Calculated properties

a parallel bilayer of InSe in AbbA BccB stacking, under a vertical pressure of 2 GPa, sites lettered from the bottom, anions in capitals by optB86b-vdW (remark: not checked against measurements; sensitive to the choice of valence shells) => distance from the top atomic plane of the lower layer to the bottom atomic plane of the upper layer 2.722 angstrom